First-principles data

orthorhombic ordered Hf$_{0.5}$Zr$_{0.5}$CoZn (space group No. 38) by LDA → density of states within about 0.2 eV of the Fermi level 0.564 states/eV per atom
TlPbBr3 (space group I4/mcm) by PET-OMAD-S (machine-learned potential) → formation energy -0.92 eV/atom
2H-WTe$_{2}$, pressure: 1 GPa by TM → electron effective mass 0.42 m_e
triclinic C$_{6}$H$_{3}$F$_{5}$O$_{3}$Se (space group No. 2) by r²SCAN+D3(BJ) → lattice constant a 4.622 Å, lattice constant c 17.02 Å, density 2.446 g/cm³, mean distance to the nearest neighbour 1.278 Å, shortest distance from Se to its first shell of neighbours 1.653 Å, longest distance from Se to its first shell of neighbours 1.967 Å
hexagonal GdAuGe (space group No. 194) by PBEsol → density of states within about 0.2 eV of the Fermi level 0.358 states/eV per atom, spin polarisation near the Fermi level 43.01 %, largest spin moment on one atom 6.780 μB
monoclinic ZnYGaSe$_{2}$Te$_{2}$ (space group No. 5) by HSE03 → electron effective mass 0.47 m_e
orthorhombic CoNi$_{4}$Cu$_{3}$ (space group No. 65) by HISS → computed band gap 0.00 eV
tetragonal Pb$_{2}$CdSnTe$_{4}$ (space group No. 139) by r²SCAN → density 7.368 g/cm³, mean distance to the nearest neighbour 3.133 Å, lattice constant a 6.404 Å, lattice constant c 25.41 Å
rhombohedral Li$_{2}$SiWO$_{6}$ (space group No. 146) by HSE06 → bulk modulus 106 GPa
tetragonal Cr$_{3}$HfCN$_{3}$ (space group No. 123) by HSE06 → transverse speed of sound in a polycrystal 4.988 km/s, elastic Debye temperature 760.9 K
orthorhombic Al$_{2}$GaPAs$_{2}$ (space group No. 44) by PBEsol → static dielectric constant 12.2
MgNi2Al (space group Fm-3m) by r²SCAN → bulk modulus 136 GPa
rhombohedral WTi$_{3}$S$_{4}$Se$_{4}$ (space group No. 160) by PBEsol → density of states within about 0.4 eV of the Fermi level 0.459 states/eV per atom
In6AlSb7 (space group R3m), -0.75% uniaxial strain along [1-100] by HSE06 → computed smallest direct gap 0.484 eV
monoclinic ZrScRu$_{7}$ (space group No. 8) by PBEsol → formation energy -0.07 eV/atom
tetragonal HfPt$_{2}$ (space group No. 139) by r²SCAN → density of states within about 0.2 eV of the Fermi level 0.504 states/eV per atom, mean Fermi velocity 4.530 10⁵ m/s
Pb3S2Te (space group P-3m1), P3m1 order with 17% unlike pairs by HSE06 → volume 29.0 Å³/atom
NbCr4Al3 (space group P4/mmm) by HSE06 → magnetic moment 1.25 μB/atom
trigonal GePb$_{8}$C$_{3}$ (space group No. 156), (0001) biaxial strain, ε = -1% by rev-vdW-DF2 → density of states within about 0.4 eV of the Fermi level 0.447 states/eV per atom, mean in-plane stress, positive in tension -0.929 GPa
orthorhombic Ir$_{5}$Pd (space group No. 65) by SevenNet-l3i5 (machine-learned potential) (remark: without LO-TO splitting) → highest zone-center phonon 186 cm-1
tetragonal Ru$_{3}$Mo$_{3}$Ni$_{2}$ (space group No. 99) by LDA → volume 13.1 Å³/atom
TaNbPd4 (space group Cmmm) by MACE-MPA-0 (machine-learned potential) → bulk modulus 208 GPa
cubic TaMn$_{2}$Ga (space group No. 225) by r²SCAN → density 10.29 g/cm³, mean distance to the nearest neighbour 2.663 Å, lattice constant a 6.151 Å, mean distance from the Ta site to its 8 nearest neighbours 2.663 Å
CaAu4Bi2 (space group R-3m) by r²SCAN → volume 24.5 Å³/atom